First-principles data

Al2SeS, freestanding sheet
functional: HSE06@PBE
calculated VBM–CBM gap: 2.8 eV

NaBaHfNbO6 (F-43m)
functional: HSE06@PBE
calculated VBM–CBM gap: 4.4 eV

Ba2Pt3CuSn4 (P-4m2), uniaxially strained by +4.5% along [001]
functional: PET-OMAD-S (machine-learned potential)
mean atomic volume: 24 Å³ per atom

Ni4In (Imma)
functional: DFT-LDA
net spin moment: 0.1 μB/atom